Calculated properties

## wurtzite AlN (P63mc), Fe on Al's site, charge +1, spin 2, about C3v symmetry, nucleus: Al with 4 N at 1.89 to 1.90 Å, 4.36 Å from the atom with the most spin, mean of 3 alike
DD-PBE0 on HSE06 geometries results
e²qQ/h of ²⁷Al: 2.00 MHz
net spin within the atom's Voronoi cell: 0.000 electrons